Computed values

| Compound | Space group | System | Functional | Remark | Result |
|---|---|---|---|---|---|
| La3Cu3Au | Imm2 | - | r²SCAN | - | electric field gradient Vzz at Au 29.8 ×10²¹ V/m²; Au-site field-gradient asymmetry parameter 0.40; absolute value of eQV_zz/h at the gold nucleus 394 MHz; highest nuclear quadrupole resonance frequency of gold 202 MHz |
| monoclinic Ba6IrS2I3 | C2/m | - | r²SCAN+rVV10 | - | centre of gravity of the occupied I 5p states with respect to the top of the valence band -5.22 eV |
| Sc2AuZn3 | Pmm2 | - | r²SCAN | - | electric field gradient Vzz at Au 39.3 ×10²¹ V/m²; Au-site field-gradient asymmetry parameter 0.01; absolute value of eQV_zz/h at the gold nucleus 520 MHz; highest nuclear quadrupole resonance frequency of gold 260 MHz |
| WO3 | P21/c | Y on W's site, in the growth that favours it most | r²SCAN with HSE06 band edges | - | midgap formation energy 4.95 eV |
| CuNb13O33 | C2/m | Cl on O's site, site 4i at 0.2 0 0.53 | r²SCAN with HSE06 band edges | further charges may be stable; By its imaginary polar vibration the perfect crystal would distort at 0 K, and these numbers are for the undistorted form | (+/0) thermodynamic transition level above the valence band edge 1.97 eV |
| ZnSTe (Te content 93.75%)/InPSb (Sb content 31.25%) heterojunction grown on InAs(110) | - | - | HSE06+SOC | - | calculated energy gap of the second layer 0.592 eV |
| rhombohedral CaEuTe2 | R-3m | - | r²SCAN+U | - | Curie–Weiss temperature 8.7 K |
| IrP3(100)/AlInAs2(001) [zincblende (100)] heterojunction | - | - | r²SCAN+rVV10 with HSE06 band edges | this method missed its lab check | valence-band offset (film minus the substrate) 1.18 eV; conduction-band offset (film minus the substrate) 0.48 eV |